Calculated properties

Formula & Symmetry & System & Method & Remark & Result \\
\hline
L12 Pt3In & Pm-3m, #221 & - & AM05 & - & electronic density of states near the Fermi level (within about 0.2 eV) 0.739 states/eV per atom; ⟨vF⟩ 3.899 10⁵ m/s \\
Mg3Cd & Pm-3m, #221 & - & DFT (LDA) & - & electronic density of states near the Fermi level (within about 0.2 eV) 0.422 states/eV per atom; ⟨vF⟩ 10.62 10⁵ m/s \\
FeBS3 & R-3c & - & BLYP & - & electronic density of states near the Fermi level (within about 0.2 eV) 0.495 states/eV per atom \\
Cd3Zn3C2Te2 & Cmm2, #35 & - & LAK & - & electronic density of states near the Fermi level (within about 0.2 eV) 0.203 states/eV per atom \\
Hf2Ti2NbN5 & Cm, #8 & +1% uniaxial strain along [001] & DFT (PBEsol) & - & electronic density of states near the Fermi level (within about 0.2 eV) 0.315 states/eV per atom; strain energy per atom 1.607 meV per atom; uniaxial normal stress (compression negative) 4.845 GPa \\
MoAl2 & Fm-3m, #225 & - & DFT (PBEsol) & - & electronic density of states near the Fermi level (within about 0.2 eV) 1.141 states/eV per atom; ⟨vF⟩ 3.621 10⁵ m/s; spin polarization around the Fermi energy -9.74 %; maximum local spin moment 0.575 Bohr magnetons \\
Mo7W & Im-3m, #229 & -2% uniaxial strain along [001] & r²SCAN+rVV10 & doubtful & electronic density of states near the Fermi level (within about 0.2 eV) 0.494 states/eV per atom \\
Ag2PdPbO4 & I-4m2, #119 & - & WC & - & electronic density of states near the Fermi level (within about 0.2 eV) 0.435 states/eV per atom \\
PdNi3Ge2Si2 & Pm, #6 & - & revPBE & - & electronic density of states near the Fermi level (within about 0.2 eV) 0.329 states/eV per atom \\
Ni2Ge & P6_3/mmc, #194 & -2% biaxial strain in the (0001) plane & DFT (r2SCAN) & - & electronic density of states near the Fermi level (within about 0.2 eV) 0.587 states/eV per atom \\
IrPd3Si4 & Pm, #6 & - & DFT (PBE) & - & electronic density of states near the Fermi level (within about 0.2 eV) 0.241 states/eV per atom \\
VMoN2 & Pmm2, #25 & - & DFT (PBEsol) & - & electronic density of states near the Fermi level (within about 0.2 eV) 0.459 states/eV per atom \\
GaSn2 & Fm-3m, #225 & - & DFT (r2SCAN) & doubtful & electronic density of states near the Fermi level (within about 0.2 eV) 0.574 states/eV per atom; ⟨vF⟩ 10.72 10⁵ m/s \\
CrHfN2 & P4/mmm, #123 & - & MS2 & - & electronic density of states near the Fermi level (within about 0.2 eV) 0.300 states/eV per atom; ⟨vF⟩ 6.476 10⁵ m/s; spin polarization around the Fermi energy -8.05 %; maximum local spin moment 2.400 Bohr magnetons \\
TiBiRu2O6 & R3, #146 & - & DFT (PBE) & - & electronic density of states near the Fermi level (within about 0.2 eV) 0.703 states/eV per atom \\
Ni3GeO4 & Cm, #8 & - & r²SCAN+rVV10 & - & electronic density of states near the Fermi level (within about 0.2 eV) 0.295 states/eV per atom; spin polarization around the Fermi energy -12.60 %; maximum local spin moment 1.636 Bohr magnetons \\
Ba2SnPbO6 & P4/mmm, #123 & - & PBE+D3(BJ) & doubtful & electronic density of states near the Fermi level (within about 0.2 eV) 0.038 states/eV per atom \\
Mg2HgSn2S5 & I4/mmm, #139 & - & vdW-DF-cx & doubtful & electronic density of states near the Fermi level (within about 0.2 eV) 0.182 states/eV per atom \\
Nb6PtAu & Pm-3, #200 & -2.4% biaxial strain in the (001) plane & DFT (r2SCAN) & - & electronic density of states near the Fermi level (within about 0.2 eV) 1.127 states/eV per atom; strain energy per atom 30.43 meV per atom; average in-plane stress (tensile positive) -11.77 GPa \\
Ni4GeSi3 & R3 & -0.5% biaxial strain in the (0001) plane & DFT (PBE) & - & electronic density of states near the Fermi level (within about 0.2 eV) 0.363 states/eV per atom; strain energy per atom 0.501 meV per atom; average in-plane stress (tensile positive) -1.197 GPa \\
AlCoNi & P3m1, #156 & on the lattice of FeCoNi & DFT (PBEsol) & - & electronic density of states near the Fermi level (within about 0.2 eV) 1.210 states/eV per atom; ⟨vF⟩ 2.264 10⁵ m/s; spin polarization around the Fermi energy -63.53 %; maximum local spin moment 1.264 Bohr magnetons \\
SiSn & Pm-3m, #221 & - & DFT (r2SCAN) & - & electronic density of states near the Fermi level (within about 0.2 eV) 0.518 states/eV per atom; ⟨vF⟩ 13.94 10⁵ m/s \\
Hf3Nb3C4 & P3m1, #156 & at 5 GPa & TPSS & - & electronic density of states near the Fermi level (within about 0.2 eV) 0.488 states/eV per atom \\
ZrTi3Si2Ge2 & Pm, #6 & - & DFT (PBE) & - & electronic density of states near the Fermi level (within about 0.2 eV) 0.321 states/eV per atom \\